## two-layer ZrSSe on ZrSe₂ heterostructure in the AbC AcB stacking, with S-Zr-Se sequence from the bottom in the top layer, bottom-up stacking notation, uppercase anions, strained into a commensurate 1×1 cell
optB86b-vdW results
remark: not checked against measurements
electrostatic potential step (vacuum above minus below): 12.1 mV
interlayer shear mode of rigid layers: 13.9 cm-1
interlayer breathing mode of rigid layers: 32.6 cm-1

## bilayer of GaSe-type In2SSe (S-In-In-Se from the bottom) in AbbA BccB stacking, stacking notation starts at the bottom, capitals mark anions
optB86b-vdW results
remark: not checked against measurements
electrostatic potential step (vacuum above minus below): 400.9 mV
interlayer shear mode of rigid layers: 14.3 cm-1
interlayer breathing mode of rigid layers: 24.8 cm-1

## bilayer of GaSe-type Ga2SeTe (Te-Ga-Ga-Se from the bottom) on SnSe2 in AbC BaaB stacking, bottom-up stacking notation, uppercase anions, strained into a commensurate 1×1 cell
HSE06-D3(BJ) on r2SCAN+rVV10 geometries results
remark: not checked against measurements
electrostatic potential step (vacuum above minus below): -264.8 mV

## bilayer of H-WSTe (S-W-Te from the bottom) in AbA AcA stacking, stacking notation starts at the bottom, capitals mark anions
HSE06-D3(BJ) on r2SCAN+rVV10 geometries results
remark: not checked against measurements
electrostatic potential step (vacuum above minus below): 2928.1 mV